{"formula": "slab model of the monoclinic Hf₀.₅Zr₀.₅O₂ (1̄11) surface (P21/c, free-standing, 5 cation layers)", "case": "ordering: alternating Hf/Zr planes, surface substitution: O → 2 F, substitutions per face per cell: 1, cell area: 44 Å²", "xc": "r2SCAN+rVV10", "remark": "not checked against measurements", "average cation Bader charge in cation layer 1 (counted from the surface with the higher vacuum level) [e]": 2.67, "average cation Bader charge in cation layer 2 (counted from the surface with the higher vacuum level) [e]": 2.67, "average cation Bader charge in cation layer 3 (counted from the surface with the higher vacuum level) [e]": 2.66, "average cation Bader charge in cation layer 4 (counted from the surface with the higher vacuum level) [e]": 2.67, "average cation Bader charge in cation layer 5 (counted from the surface with the higher vacuum level) [e]": 2.67}
{"formula": "a free-standing (001) film of 2 cation layers cut from non-polar orthorhombic (Pbcn) ZrO2", "case": "indexed on a 5.0 × 5.6 × 5.2 Å cell, bare", "xc": "r2SCAN+rVV10", "remark": "not checked against measurements; the Pbcn crystal isn't quite a minimum; the film left that phase as it relaxed, and what it became depends on the search", "mean cation q_Bader (cation layer 1 from the surface, two-face average) [e]": 2.61}
{"formula": "freestanding (100)-oriented antipolar Pbca HfO₂ thin film with a thickness of 6 cation layers", "case": "1 O replaced with 1 NH per face per 26 Å² surface unit cell, indices based on a 10.0 × 5.2 × 5.0 Å unit cell", "xc": "r2SCAN+rVV10", "remark": "not checked against measurements", "mean cation q_Bader (cation layer 1 from the surface, two-face average) [e]": 2.56, "mean cation q_Bader (cation layer 2 from the surface, two-face average) [e]": 2.65, "mean cation q_Bader (cation layer 3 from the surface, two-face average) [e]": 2.66}